First-principles data

rev-vdW-DF2 run on Cd1 Cl1 O2 Tl1 in P2_1/m, No. 11, ISPIN = 1 finished: volume per atom = 18 Å³/atom
r²SCAN+U run on Ca2PbWO6 in C2/c finished: volume per atom = 14 Å³/atom
r²SCAN+U+rVV10 run on MnV3O2(OH)9·H2O in P1, No. 1 finished: volume per atom = 8 Å³/atom
PBE run on As1 N1 Ta2 Ti1 in Cmcm, No. 63 finished: volume per atom = 14 Å³/atom
r²SCAN run on V6S5Cl2 in Cm finished: volume per atom = 17 Å³/atom
PBE run on La2 Zn7 in Cmcm, No. 63 finished: volume per atom = 20 Å³/atom
r²SCAN run on Mg1 O4 Tc1 Zn1 in Imm2, No. 44 finished: volume per atom = 11 Å³/atom
r²SCAN+rVV10 run on Br6 Ca2 F1 Rb3 in I4/mmm, No. 139 finished: volume per atom = 35 Å³/atom
r²SCAN+rVV10 run on Cu1 I2 In1 in I4/mcm, No. 140 finished: volume per atom = 30 Å³/atom
r²SCAN0 run on CsNaSiF6 in F-43m finished: volume per atom = 16 Å³/atom
r²SCAN run on Au1 B2 Pt2 in P6_3/mmc, No. 194, ISPIN = 1 finished: volume per atom = 13 Å³/atom
r²SCAN run on Ge6 Hf1 Mn6 in P6/mmm, No. 191 finished: volume per atom = 14 Å³/atom
r²SCAN+rVV10 run on Ba1 Co2 Sb2 in I4/mmm, No. 139 finished: volume per atom = 23 Å³/atom
r²SCAN run on Tl2Mn3Se4 in Ibam finished: volume per atom = 27 Å³/atom
r²SCAN+rVV10 run on O5 Te1 Zr3 in Pmmn, No. 59 finished: volume per atom = 14 Å³/atom
r²SCAN+rVV10 run on Fe3 Ga1 Te2 in P6_3/mmc, No. 194 finished: volume per atom = 20 Å³/atom